{"formula": "intermetallic Y3Pd3Ag2", "sg": "P6_3/mcm", "case": "neutral silver monovacancy (V_Ag), 32-atom host supercell", "xc": "HSE06 hybrid DFT", "density of electronic states g(E) within roughly 0.4 eV on either side of the Fermi level [states/eV per atom]": 0.488}
{"formula": "intermetallic HfFe4Al8", "sg": "I4/mmm", "case": "gallium dopant on an aluminum site (Ga_Al) (12-fold site), on 1 of 32 sublattice sites", "xc": "GGA-PBEsol", "density of electronic states g(E) within roughly 0.4 eV on either side of the Fermi level [states/eV per atom]": 0.538, "degree of spin polarisation around E_F [%]": -16.82, "total spin magnetic moment of the cell [μB]": 18.08, "maximum spin magnetic moment on a single atom [μB]": 1.284}
{"formula": "LaZn2Al2", "sg": "I4/mmm", "case": "Ga substituting for Al, 1 in 10", "xc": "GGA-PBEsol", "density of electronic states g(E) within roughly 0.4 eV on either side of the Fermi level [states/eV per atom]": 0.321}
{"formula": "intermetallic Zr3Ti2Pt3", "sg": "P6_3/mcm", "case": "neutral platinum monovacancy (V_Pt), 32-atom host supercell", "xc": "r2SCAN meta-GGA", "density of electronic states g(E) within roughly 0.4 eV on either side of the Fermi level [states/eV per atom]": 0.983}
{"formula": "intermetallic TiMoAl6", "sg": "P4/mmm", "case": "neutral interstitial nitrogen (N_i), 32-atom host supercell", "xc": "HSE12s", "density of electronic states g(E) within roughly 0.4 eV on either side of the Fermi level [states/eV per atom]": 0.173}
{"formula": "intermetallic Nb2IrRh", "sg": "P4/mmm", "case": "nickel dopant on a rhodium site (Ni_Rh), dopant: Ni, 12.5%", "xc": "HSE06 hybrid DFT", "density of electronic states g(E) within roughly 0.4 eV on either side of the Fermi level [states/eV per atom]": 0.653}
{"formula": "intermetallic Ti2Sn", "sg": "P6_3/mmc", "case": "bismuth dopant on a tin site (Bi_Sn), on 1 of 12 sublattice sites", "xc": "optB88-vdW", "remark": "doubtful: the average over energy may be far from the value at the Fermi level itself, and can even change the other way", "density of electronic states g(E) within roughly 0.4 eV on either side of the Fermi level [states/eV per atom]": 0.977}
{"formula": "Ba4Se2IBr", "sg": "P2/m", "case": "neutral iodine monovacancy (V_I), 32-atom host supercell", "xc": "rMS-RPBEl", "density of electronic states g(E) within roughly 0.4 eV on either side of the Fermi level [states/eV per atom]": 0.471}
{"formula": "intermetallic TiIr5", "sg": "Cmmm", "case": "neutral iridium-on-titanium antisite defect (Ir_Ti), 36-atom host supercell", "xc": "HSE06 hybrid DFT", "density of electronic states g(E) within roughly 0.4 eV on either side of the Fermi level [states/eV per atom]": 0.635}
{"formula": "1T-TaS2", "case": "oxygen dopant on a sulfur site (O_S), dopant: O, 12.5%", "xc": "r2SCAN+D3(BJ)", "density of electronic states g(E) within roughly 0.4 eV on either side of the Fermi level [states/eV per atom]": 0.449}
{"formula": "intermetallic Pd2AuAgSn4", "sg": "P2/m", "case": "neutral palladium monovacancy (V_Pd) (next to 2 Ag and 6 Sn), 32-atom host supercell", "xc": "HSE06 hybrid DFT", "density of electronic states g(E) within roughly 0.4 eV on either side of the Fermi level [states/eV per atom]": 0.323}
{"formula": "intermetallic Ni4AuZn3", "sg": "Pmma", "case": "neutral nickel-on-zinc antisite defect (Ni_Zn) (site 3 of 3), 32-atom host supercell", "xc": "HSE06 hybrid DFT", "density of electronic states g(E) within roughly 0.4 eV on either side of the Fermi level [states/eV per atom]": 0.366}
{"formula": "intermetallic Au2Ag", "sg": "Pnma", "case": "neutral silver-on-gold antisite defect (Ag_Au) (site 2 of 2), 24-atom host supercell", "xc": "mBEEF", "density of electronic states g(E) within roughly 0.4 eV on either side of the Fermi level [states/eV per atom]": 0.255}
{"formula": "calcium palladium phosphide CaPd4P2", "sg": "P4_2/mnm", "xc": "optB86b-vdW", "density of electronic states g(E) within roughly 0.4 eV on either side of the Fermi level [states/eV per atom]": 0.521}
{"formula": "intermetallic Ca2CdAg", "sg": "P4/mmm", "xc": "HISS", "density of electronic states g(E) within roughly 0.4 eV on either side of the Fermi level [states/eV per atom]": 0.604, "formation energy referenced to the Pm-3m phases of CaAg and CaCd [meV atom⁻¹]": 21.65}
{"formula": "scandium indium sulfide Sc6InS4", "sg": "P2_1/m", "case": "neutral scandium self-interstitial (Sc_i), 44-atom host supercell", "xc": "HSE06 hybrid DFT", "density of electronic states g(E) within roughly 0.4 eV on either side of the Fermi level [states/eV per atom]": 0.445}
{"formula": "intermetallic MgPd2Zn", "sg": "I4/mmm", "case": "neutral palladium-on-zinc antisite defect (Pd_Zn), 32-atom host supercell", "xc": "v2-sregTM", "density of electronic states g(E) within roughly 0.4 eV on either side of the Fermi level [states/eV per atom]": 0.250}
{"formula": "MgPd4Sb", "sg": "C2/m", "xc": "r2SCAN meta-GGA", "density of electronic states g(E) within roughly 0.4 eV on either side of the Fermi level [states/eV per atom]": 0.365}
{"formula": "HfPd3", "sg": "Pm-3m", "case": "Zr substituting for Hf, 1 in 8", "xc": "r2SCAN meta-GGA", "remark": "doubtful: the average over energy may be far from the value at the Fermi level itself, and can even change the other way", "density of electronic states g(E) within roughly 0.4 eV on either side of the Fermi level [states/eV per atom]": 0.544}
{"formula": "intermetallic MnFe8Pt3", "sg": "Cmmm", "case": "neutral iron-on-platinum antisite defect (Fe_Pt) (next to 10 Fe and 2 Mn), 24-atom host supercell", "xc": "HSE06 hybrid DFT", "remark": "not the ground state", "density of electronic states g(E) within roughly 0.4 eV on either side of the Fermi level [states/eV per atom]": 0.349, "degree of spin polarisation around E_F [%]": -54.42, "total spin magnetic moment of the cell [μB]": 61.93, "maximum spin magnetic moment on a single atom [μB]": 3.925}
{"formula": "La2YNi2B2N3", "sg": "I4/mmm", "case": "oxygen dopant on a nitrogen site (O_N) (next to 1 B), on 1 of 15 sublattice sites", "xc": "r2SCAN meta-GGA", "density of electronic states g(E) within roughly 0.4 eV on either side of the Fermi level [states/eV per atom]": 0.387}
{"formula": "CsCl-type PdAl", "case": "tin dopant on a palladium site (Sn_Pd), on 1 of 16 sublattice sites", "xc": "AM05", "density of electronic states g(E) within roughly 0.4 eV on either side of the Fermi level [states/eV per atom]": 0.292}
{"formula": "Nb3Au2", "sg": "I4/mmm", "xc": "TASK", "density of electronic states g(E) within roughly 0.4 eV on either side of the Fermi level [states/eV per atom]": 0.577}
{"formula": "copper manganese rhodium selenide CuMnRhSe4", "sg": "Imma", "case": "arsenic dopant on a selenium site (As_Se) (next to 1 Cu, 2 Mn and 1 Rh), on 1 of 16 sublattice sites", "xc": "r2SCAN meta-GGA", "remark": "not the ground state", "density of electronic states g(E) within roughly 0.4 eV on either side of the Fermi level [states/eV per atom]": 0.373, "degree of spin polarisation around E_F [%]": 39.58, "total spin magnetic moment of the cell [μB]": 11.7, "maximum spin magnetic moment on a single atom [μB]": 3.577}
{"formula": "intermetallic Ru2Cu3Al5", "sg": "C2/m", "xc": "GGA-PBEsol", "density of electronic states g(E) within roughly 0.4 eV on either side of the Fermi level [states/eV per atom]": 0.318}
{"formula": "intermetallic MnAgAl2", "sg": "P4/mmm", "case": "iron dopant on a manganese site (Fe_Mn), on 1 of 8 sublattice sites", "xc": "r2SCAN meta-GGA", "density of electronic states g(E) within roughly 0.4 eV on either side of the Fermi level [states/eV per atom]": 0.337, "degree of spin polarisation around E_F [%]": -9.18, "total spin magnetic moment of the cell [μB]": 22.23, "maximum spin magnetic moment on a single atom [μB]": 3.105}
{"formula": "intermetallic La2Ag3CuSn4", "sg": "P-4m2", "case": "neutral copper-on-silver antisite defect (Cu_Ag) (5-fold site), 30-atom host supercell", "xc": "r2SCAN meta-GGA", "density of electronic states g(E) within roughly 0.4 eV on either side of the Fermi level [states/eV per atom]": 0.374}
{"formula": "calcium silver copper arsenide Ca2AgCu4As3", "sg": "P-4m2", "xc": "optPBE-vdW", "density of electronic states g(E) within roughly 0.4 eV on either side of the Fermi level [states/eV per atom]": 0.301}
{"formula": "barium magnesium palladium antimonide Ba2MgPd4Sb3", "sg": "P-4m2", "case": "neutral interstitial carbon (C_i), 30-atom host supercell", "xc": "HSE06 hybrid DFT", "density of electronic states g(E) within roughly 0.4 eV on either side of the Fermi level [states/eV per atom]": 0.293}
{"formula": "intermetallic RhPdZnAl", "sg": "P4mm", "case": "iron dopant on a rhodium site (Fe_Rh), on 1 of 8 sublattice sites", "xc": "GGA-PBEsol", "density of electronic states g(E) within roughly 0.4 eV on either side of the Fermi level [states/eV per atom]": 0.307}
{"formula": "intermetallic TiAu2", "sg": "I4/mmm", "case": "platinum dopant on a titanium site (Pt_Ti), on 1 of 9 sublattice sites", "xc": "GGA-PBEsol", "density of electronic states g(E) within roughly 0.4 eV on either side of the Fermi level [states/eV per atom]": 0.706, "degree of spin polarisation around E_F [%]": 7.34, "total spin magnetic moment of the cell [μB]": 1.302, "maximum spin magnetic moment on a single atom [μB]": 0.230}
{"formula": "barium gold antimonide Ba2AuSb", "sg": "P4/mmm", "xc": "HSE12s", "density of electronic states g(E) within roughly 0.4 eV on either side of the Fermi level [states/eV per atom]": 0.275}